Computed values

Ag6Cu (R-3m) was studied in DFT-PBEsol, where its formation energy per atom equals 0.0 eV per atom.
Ge_Mo in epsilon-MoO3 (1/8 substitution) was studied in rVV10, where its total spin magnetic moment of the cell equals 2 μB and its highest spin moment of any atom equals 0.955 μB.
KCaClBr2 (Cmcm) was studied in r2SCAN+D3(BJ)-ATM, where its CBM effective mass equals 0.78 m_0.
Within DFT-r2SCAN, Hf substituting for Am in RbAmCO5 (P63/mmc) (1 in 6) is found to have a substitutional energy of 0.6 eV.
Within DFT-HSE06, V_Ga⁰ in Mg2AuGaSe4 (I-42m) (32-atom simulation cell) is found to have a calculated E_gap (HOMO-LUMO) of 0.000 eV and a highest spin moment of any atom of 0.274 μB.
Se_Te in 1T-PdTe2 (1/36 substitution) was studied in optB88-vdW, where its mean density of states in a window of roughly ±0.4 eV centred on EF equals 0.489 states/eV per atom.
Within r2SCAN+D3(BJ)-ATM, IrAg2Zn8 (Immm) is found to have a mean density of states in a window of roughly ±0.4 eV centred on EF of 0.240 states/eV per atom.
A (100) surface slab of V2WSi2 (around 10 Å in thickness, indices relative to the ordered structure's axes, outermost V exchanged for Mo) was studied in DFT-HSE06, where its E_vac − EF equals 4.7 eV.
Within LDA+U, the (100) surface of LaCoN3 (P-1) (4.0 Å film) (remark: doubtful: it includes the strain energy of another functional's geometry) is found to have a specific surface energy of 0.7 J m⁻².
Within DFT (LDA), the (010) surface of Pd4Ni2Ge2Si (Amm2) (10.9 Å film) (remark: doubtful: it includes the strain energy of another functional's geometry) is found to have a specific surface energy of 1.9 J m⁻².
A (100) slab of Na3GaI4 (I4/mmm) (9.6 Å thick layer) was studied in DFT-r2SCAN, where its calculated electronic band gap equals 2.7 eV.
Within DFT-r2SCAN, the (100) surface of ScMnRuSi2 (I-4m2) (7.7 Å film) is found to have an E_vac − EF of 4.4 eV.
In_Sr (8-fold site) in Sr2GeO4 (P21/c) (1/8 substitution) was studied in DFT-HSE06, where its lattice parameter a equals 5.888 angstrom, its lattice parameter b equals 7.225 angstrom, its cell length c equals 11.19 angstrom, its average bond length at the dopant site (8 nearest neighbors) equals 2.676 angstrom and its volumetric strain based on volume per atom equals 1.028 %.
A (010) slab of La6GeTe3S2 (C2/m) (6.4 Å thick layer) was studied in DFT (LDA), where its mean density of states in a window of roughly ±0.2 eV centred on EF equals 0.506 states/eV per atom.
A (100) slab of MgTiO3 (P-1) (10.0 Å thick layer) was studied in PBEsol+U, where its ionization potential equals 5.3 eV.
Within MACE-MPA-0 (machine-learned potential), the (10-10) surface of Y3PtGa3Sn2 (P-62m) (12.5 Å film) is found to have a specific surface energy of 0.8 J m⁻².
A (010) slab of Cu2SnS3 (Imm2) (11.4 Å thick layer) was studied in DFT-r2SCAN, where its CBM depth below vacuum equals 4.7 eV.
Within DFT-HSE06, Ti3Ni5 (P4/mmm) (remark: doubtful: it includes the strain energy of another functional's geometry) is found to have a formation energy per atom of -0.4 eV per atom.
A (100) slab of ordered Zr0.5Ti0.5O2 (P-421m) (4.7 Å thick layer) was studied in DFT-PBEsol, where its mean distance to the closest neighbouring atom equals 1.859 angstrom, its film thickness t from the outermost nuclear positions equals 4.267 angstrom and its minimum atomic pair distance r_min equals 1.809 angstrom.
Ca6As3O2 (I4/mmm) was studied in DFT-PBEsol, where its mean density of states in a window of roughly ±0.4 eV centred on EF equals 0.504 states/eV per atom.
Within PET-OMat-S+D3(BJ) (machine-learned potential), Sr_i⁰ in Sr4N2BrI (R-3m) (relative to the pure elements, supercell of 32 atoms) is found to have a formation energy E_f of 4.4 eV.
Within WC, a (110) slab of LiScAuAl (F-43m) (6.8 Å thick layer) (remark: doubtful: it includes the strain energy of another functional's geometry) is found to have a specific surface energy of 1.5 J m⁻².
Within PBEsol+DMFT, a (110) slab of Hf3Mn2Ir (P4/mmm) (8.9 Å thick layer) is found to have a maximum PM-phase persistent d-shell moment of 2.291 μB and a highest instantaneous on-site magnetic moment of the d electrons of 2.816 μB.
A (110) film of YAuAgIn (about 10 Å thick) was studied in TASK, where its mean density of states in a window of roughly ±0.2 eV centred on EF equals 0.433 states/eV per atom.